## amorphous Al2O3 with 7.2 OH groups/nm², F atom (bonded to C; one of 6 alike) of intact adsorbed hexafluoroacetylacetone (enol), surface coverage 0.90 nm⁻²
r2SCAN ΔSCF on r2SCAN+rVV10 geometries results
remark: not checked against measurements; one small patch, and a learned potential made the glass; the surface is metastable, as it has a lower form
core-level F 1s binding-energy shift (relative to F bonded to C in gaseous Hhfac, 1.34 Å from its heavy neighbour): -0.96 eV
initial-state part of the F 1s shift (relative to F bonded to C in gaseous Hhfac, 1.34 Å from its heavy neighbour): -0.35 eV
final-state (screening) part of the F 1s shift (relative to F bonded to C in gaseous Hhfac, 1.34 Å from its heavy neighbour): -0.61 eV

## bare Mo(110) slab, F atom (bonded to 3 Mo of the surface) of the adsorbed product of the step WF6 → WF5* + F*, surface coverage 0.89 nm⁻²
PBEsol ΔSCF on r2SCAN+rVV10 geometries results
remark: not checked against measurements; the product may have lower forms
core-level F 1s binding-energy shift (relative to F bonded to W in gaseous WF6, after adding the adsorbate-free surface's work function): -3.86 eV

## ordered Hf0.5Zr0.5O2 [Pc], F substitutional on O complexed with a N substitutional on O, polar orthorhombic phase, Hf and Zr in alternate (001) planes, charge 0, on the O site with 2 Zr at 2.04 to 2.16 Å and 1 Hf at 2.13 Å and the O site with 2 Hf at 2.12 to 2.24 Å and 2 Zr at 2.15 to 2.26 Å, atom: F with 2 Zr at 2.12 to 2.33 Å, 1 Hf at 2.26 Å, 1 N at 2.53 Å and 3 O at 2.66 to 2.74 Å, part of the defect
r2SCAN ΔSCF results
remark: such values missed their lab check, which had only other elements
core-level F 1s binding-energy shift (relative to F on O's site at charge +1): -0.29 eV
initial-state part of the F 1s shift (relative to F on O's site at charge +1): -0.23 eV
final-state (screening) part of the F 1s shift (relative to F on O's site at charge +1): -0.06 eV

## TiN(100) (clean surface), F atom (bonded to Mo; 3.9 Å above the adsorbate-free surface's top heavy atom) of intact adsorbed MoF6, surface coverage 0.86 nm⁻²
RPBE ΔSCF on r2SCAN+rVV10 geometries results
remark: not checked against measurements
core-level F 1s binding-energy shift (relative to F bonded to Mo in gaseous MoF6, after adding the adsorbate-free surface's work function): -7.39 eV

## NiAl(110) (clean surface), F atom (bonded to Si, and to Al of the surface; one of 2 alike) of intact adsorbed SiF4, surface coverage 1.08 nm⁻²
RPBE ΔSCF on r2SCAN+rVV10 geometries results
remark: not checked against measurements; partly dissociated, with a bond stretched by over 18%
core-level F 1s binding-energy shift (relative to F bonded to Si in gaseous SiF4, after adding the adsorbate-free surface's work function): -4.75 eV

## CaF2 [Fm-3m], vacancy of F, charge +1, atom: F with 4 Ca at 2.30 to 2.50 Å, 2.5 Å from the defect
PBEsol ΔSCF on r2SCAN geometries results
remark: such values missed their lab check, which had only other elements
core-level F 1s binding-energy shift (relative to the perfect crystal): 0.63 eV

## pristine (-111) facet of m-HfO2, F atom (bonded to W; one of 4 alike) of intact adsorbed WF6, surface coverage 0.76 nm⁻²
HSE06 ΔSCF on r2SCAN+rVV10 geometries results
remark: not checked against measurements; at best metastable, as a reacted form is lower
core-level F 1s binding-energy shift (relative to F bonded to W in gaseous WF6): -3.03 eV

## bare Ru(0001) slab, F atom (bonded to 2 Ru of the surface) of reacted NF3 (split into N (on Ru) and 3 × F (on Ru)), surface coverage 0.99 nm⁻²
RPBE ΔSCF on r2SCAN+rVV10 geometries results
remark: not checked against measurements; other products may be lower
core-level F 1s binding-energy shift (relative to F bonded to N in gaseous NF3, after adding the adsorbate-free surface's work function): -6.90 eV

## zinc-blende SiGe [F-43m], P on Si's site next to interstitial F, an ordered alloy, charge 0, atom: F with 1 Si at 1.84 Å, part of the defect
PBEsol ΔSCF on r2SCAN geometries results
remark: such values missed their lab check, which had only other elements; one k-point can split like atoms by about 0.3 eV
core-level F 1s binding-energy shift (relative to interstitial F at charge -1): 0.30 eV

## bare NiSi (010) substrate (Pnma axes, b < a, c), F atom (bonded to Mo; 3.0 Å above the adsorbate-free surface's top heavy atom) of intact adsorbed MoF6, surface coverage 0.89 nm⁻²
RPBE ΔSCF on r2SCAN+rVV10 geometries results
remark: not checked against measurements; the thin slab distorts; the surface is metastable, as it has a lower form; partly dissociated, with a bond stretched by over 18%; at best metastable, as a reacted form is lower
core-level F 1s binding-energy shift (relative to F bonded to Mo in gaseous MoF6, after adding the adsorbate-free surface's work function): -4.25 eV

## clean anatase-TiO2(101) slab, F atom (in C5HF6O2; bonded to C; one of 6 alike) of reacted hexafluoroacetylacetone (enol) (split into C5HF6O2 (on Ti) and H (on O)), surface coverage 0.86 nm⁻²
PBEsol ΔSCF on r2SCAN+rVV10 geometries results
remark: not checked against measurements; other products may be lower
core-level F 1s binding-energy shift (relative to F bonded to C in gaseous Hhfac, 1.35 Å from its heavy neighbour): -1.03 eV

## Si(100)-p(2×2) (clean, buckled dimers), F atom (bonded to S; one of 4 alike) of intact adsorbed SF4, surface coverage 0.85 nm⁻²
PBEsol ΔSCF on r2SCAN+rVV10 geometries results
remark: not checked against measurements; at best metastable, as a reacted form is lower
core-level F 1s binding-energy shift (relative to F bonded to S in gaseous SF4, 1.66 Å from its heavy neighbour): -3.14 eV

## β-Si3N4(0001) with 6.0 NH2 and 6.0 NH per nm², F atom (bonded to Hf; one of 2 alike) of intact adsorbed HfF4, coverage 0.67 per nm²
HSE06 ΔSCF on r2SCAN+rVV10 geometries results
remark: not checked against measurements
core-level F 1s binding-energy shift (relative to F bonded to Hf in gaseous HfF4): -3.01 eV

## bare Rh(111) slab, F atom (bonded to 3 Rh of the surface) of reacted SF6 (split into F3S (on Rh) and 3 × F (on Rh)), surface coverage 1.01 nm⁻²
PBEsol ΔSCF on r2SCAN+rVV10 geometries results
remark: not checked against measurements; other products may be lower
core-level F 1s binding-energy shift (relative to F bonded to S in gaseous SF6, after adding the adsorbate-free surface's work function): -6.67 eV

## bare Co(0001) slab, F atom (in F5Mo; bonded to Mo, and to Co of the surface; one of 2 alike) of the adsorbed product of the step MoF6 → MoF5* + F*, surface coverage 1.19 nm⁻²
PBEsol ΔSCF on r2SCAN+rVV10 geometries results
remark: not checked against measurements; the product may have lower forms
core-level F 1s binding-energy shift (relative to F bonded to Mo in gaseous MoF6, after adding the adsorbate-free surface's work function): -3.97 eV

## SiO2 (amorphous, dried, strained and exposed Si, free OH: 1.4/nm²), F atom (bonded to Hf, and to Si of the surface) of intact adsorbed HfF4, surface coverage 0.69 nm⁻²
PBEsol ΔSCF on r2SCAN+rVV10 geometries results
remark: not checked against measurements; one small patch, and a learned potential made the glass; the surface is metastable, as it has a lower form; partly dissociated, with a bond stretched by over 18%; at best metastable, as a reacted form is lower
core-level F 1s binding-energy shift (relative to F bonded to Hf in gaseous HfF4): 0.07 eV

## bare Cu(111), F atom (bonded to Ta; F-Ta 1.88 Å; one of 4 alike) of intact adsorbed TaF5, coverage 1.14 per nm²
RPBE ΔSCF on r2SCAN+rVV10 geometries results
remark: not checked against measurements
core-level F 1s binding-energy shift (relative to F bonded to Ta in gaseous TaF5, 1.84 Å from its heavy neighbour, after adding the adsorbate-free surface's work function): -3.86 eV

## bare Ir(111) slab, F atom (bonded to C; one of 6 alike) of intact adsorbed hexafluorobutadiene, surface coverage 0.98 nm⁻²
RPBE ΔSCF on r2SCAN+rVV10 geometries results
remark: not checked against measurements
core-level F 1s binding-energy shift (relative to F bonded to C in gaseous C4F6, 1.31 Å from its heavy neighbour, after adding the adsorbate-free surface's work function): -4.00 eV

## RuAl(110) (clean surface), F atom (in F3S; bonded to S; one of 3 alike) of reacted SF6 (split into F3S (on Ru), 2 × F (on Al and Ru) and F (on Al)), surface coverage 1.00 nm⁻²
PBEsol ΔSCF on r2SCAN+rVV10 geometries results
remark: not checked against measurements; other products may be lower
core-level F 1s binding-energy shift (relative to F bonded to S in gaseous SF6, after adding the adsorbate-free surface's work function): -4.06 eV

## Ge(100)-p(2×2) (clean, buckled dimers), F atom (in F2N; bonded to N; one of 2 alike) of reacted NF3 (split into F2N (on Ge) and F (on Ge)), surface coverage 0.78 nm⁻²
r2SCAN ΔSCF on r2SCAN+rVV10 geometries results
remark: not checked against measurements; other products may be lower; less sure, as electrons probably drifted into a level that the hole pulls down
core-level F 1s binding-energy shift (relative to F bonded to N in gaseous NF3): -4.47 eV
final-state (screening) part of the F 1s shift (relative to F bonded to N in gaseous NF3): -2.83 eV

## bare monoclinic ZrO2(-111), F atom (in F5W; bonded to W, and to Zr of the surface; F-W 2.06 Å, F-surface Zr 2.19 Å) of reacted WF6 (split into F5W (on O and Zr) and F (on Zr)), coverage 0.75 per nm²
HSE06 ΔSCF on r2SCAN+rVV10 geometries results
remark: not checked against measurements; other products may be lower
core-level F 1s binding-energy shift (relative to F bonded to W in gaseous WF6): -3.15 eV

## ZnGaInO4 [P2/m], F interstitial defect, Ga and Zn ordered in rows, charge -1, atom: F with 1 Ga at 1.96 Å, 2 Zn at 2.02 Å and 6 O at 2.35 to 2.43 Å, part of the defect
HSE06 ΔSCF on r2SCAN geometries results
remark: such values missed their lab check, which had only other elements
core-level F 1s binding-energy shift (relative to F on O's site at charge +1): -2.40 eV

## bare W(110) slab, F atom (bonded to 2 W of the surface) of reacted NF3 (split into N (on W) and 3 × F (on W)), surface coverage 0.88 nm⁻²
r2SCAN ΔSCF on r2SCAN+rVV10 geometries results
remark: not checked against measurements; other products may be lower
core-level F 1s binding-energy shift (relative to F bonded to N in gaseous NF3, after adding the adsorbate-free surface's work function): -5.59 eV
initial-state part of the F 1s shift (relative to F bonded to N in gaseous NF3, after adding the adsorbate-free surface's work function): -1.77 eV
final-state (screening) part of the F 1s shift (relative to F bonded to N in gaseous NF3, after adding the adsorbate-free surface's work function): -3.82 eV

## clean CoSi2(111) with the surface stacking sequence Si/Co/Si, F atom (in CF; bonded to C) of reacted CF2 (split into CF (on Co and Si) and F (on Si)), surface coverage 0.91 nm⁻²
PBEsol ΔSCF on r2SCAN+rVV10 geometries results
remark: not checked against measurements; other products may be lower
core-level F 1s binding-energy shift (relative to F bonded to C in gaseous CF2, after adding the adsorbate-free surface's work function): -5.50 eV

## bixbyite In2O3 [Ia-3], C substitutional on O complexed with a F substitutional on O, charge -1, atom: F with 4 In at 2.20 to 2.66 Å and 2 O at 2.62 to 2.73 Å, part of the defect
r2SCAN ΔSCF results
remark: such values missed their lab check, which had only other elements
core-level F 1s binding-energy shift (relative to F on O's site at charge +1): -1.23 eV
initial-state part of the F 1s shift (relative to F on O's site at charge +1): -1.19 eV
final-state (screening) part of the F 1s shift (relative to F on O's site at charge +1): -0.04 eV

## AlN(0001), with NH2 on three in four of the top Al atoms and NH3 on the rest, F atom (no bond to the surface; accepting 3 H bonds from N) of reacted hexafluorobutadiene (split into C4HF5 (with H from the slab, on N) and F (with no bond to the surface)), coverage 1.00 per nm²
PBEsol ΔSCF on r2SCAN+rVV10 geometries results
remark: not checked against measurements; the slab has an unscreened polarization field; other products may be lower
core-level F 1s binding-energy shift (relative to F bonded to C in gaseous C4F6, 1.35 Å from its heavy neighbour): -7.22 eV

## bare C54-TiSi2(001), F atom (bonded to Si and Ti of the surface; one of 2 alike) of reacted octafluorocyclobutane (split into F (on Ti), C4F5 (on Ti) and 2 × F (on Si and Ti)), coverage 0.64 per nm²
r2SCAN ΔSCF on r2SCAN+rVV10 geometries results
remark: not checked against measurements; the thin slab distorts; the surface is metastable, as it has a lower form; other products may be lower
core-level F 1s binding-energy shift (relative to F bonded to C in gaseous C4F8, after adding the adsorbate-free surface's work function): -5.77 eV
initial-state part of the F 1s shift (relative to F bonded to C in gaseous C4F8, after adding the adsorbate-free surface's work function): -2.20 eV
final-state (screening) part of the F 1s shift (relative to F bonded to C in gaseous C4F8, after adding the adsorbate-free surface's work function): -3.57 eV